Computed values

With PET-OMAD-S (machine-learned potential), we obtain for Sc4SiSe3 [I4/mmm] (-1% uniaxial strain along [100]) an energy relative to the unstrained cell of 1.342 meV/atom and a uniaxial stress, positive in tension of -2.221 GPa. With r2SCAN+rVV10, we obtain for Rb2PbCd2Se4 [C2/m] (+2% uniaxial strain along [010]) an energy relative to the unstrained cell of 1.649 meV/atom and a uniaxial stress, positive in tension of 0.858 GPa. Calculations on tetragonal WO₃ [P4/nmm] (+4.5% shear deformation between [001] and [110]) with optB88-vdW yield an energy relative to the unstrained cell of 5.120 meV/atom and a shear stress of 2.657 GPa. With r2SCAN+D3(BJ)-ATM, we obtain for rhombohedral CdIn₄P₄Se [R3m] (+2.4% shear deformation between [1-100] and [11-20]) an energy relative to the unstrained cell of 1.582 meV/atom and a shear stress of 0.812 GPa. With optPBE-vdW, we obtain for triclinic TiTeSe₂S₂ [P-1] (+2.4% isotropic strain within the (100) plane) an energy relative to the unstrained cell of 5.333 meV/atom and a mean in-plane stress, positive in tension of 1.463 GPa. Calculations on orthorhombic Sc₂Se₃ [Immm] (uniaxial strain ∥ [010]: +0.5%) with PET-OMat-S (machine-learned potential) yield an energy relative to the unstrained cell of 0.246 meV/atom and a uniaxial stress, positive in tension of 0.631 GPa. Calculations on chalcopyrite LiInTe₂ [I-42d] (+1.6% isotropic strain within the (110) plane) with PBEsol+D3(BJ) yield an energy relative to the unstrained cell of 2.091 meV/atom and a mean in-plane stress, positive in tension of 0.765 GPa. With MACE-MPA-0 (machine-learned potential), we obtain for trigonal Cr₂MoVN₄ [P3m1] (+0.8% isotropic strain within the (0001) plane) an energy relative to the unstrained cell of 1.864 meV/atom and a mean in-plane stress, positive in tension of 4.113 GPa. Calculations on tetragonal RbMgH₂F [P4/mmm] (uniaxial strain ∥ [110]: +1.5%) with PBEsol+D4 yield an energy relative to the unstrained cell of 0.778 meV/atom and a uniaxial stress, positive in tension of 1.229 GPa. Calculations on Cs2SnCl2I2 [I4/mmm] (+1.6% biaxial strain in the (100) plane, other dimensions held) with DFT-PBEsol yield an energy relative to the unstrained cell of 2.126 meV/atom and a mean in-plane stress, positive in tension of 0.535 GPa. With DFT-r2SCAN, we obtain for tetragonal NaLiSrSiO₄ [I-4] (under biaxial strain of -3% in the (001) plane, other dimensions fixed) an energy relative to the unstrained cell of 17.22 meV/atom and a mean in-plane stress, positive in tension of -8.374 GPa. Calculations on monoclinic CsRb₂NbSe₃Te [Cm] (uniaxial strain ∥ [010]: +1%) with MS0 yield an energy relative to the unstrained cell of 0.132 meV/atom and a uniaxial stress, positive in tension of 0.140 GPa. Calculations on LaTaO4 [Cmc21] (-3% biaxial strain in the (100) plane) with r2SCAN+SOC yield an energy relative to the unstrained cell of 17.88 meV/atom and a mean in-plane stress, positive in tension of -7.225 GPa. With DFT (LDA), we obtain for rocksalt SrO (uniaxial strain ∥ [001]: +2.25%) an energy relative to the unstrained cell of 4.437 meV/atom and a uniaxial stress, positive in tension of 3.719 GPa. With PET-MAD-S 1.6 (machine-learned potential), we obtain for ε-TiO (under biaxial strain of -2.4% in the (10-10) plane, other dimensions fixed) an energy relative to the unstrained cell of 20.87 meV/atom and a mean in-plane stress, positive in tension of -14.29 GPa. With DFT (LDA), we obtain for lonsdaleite Si (+2% isotropic strain within the (11-20) plane) an energy relative to the unstrained cell of 10.39 meV/atom and a mean in-plane stress, positive in tension of 4.170 GPa.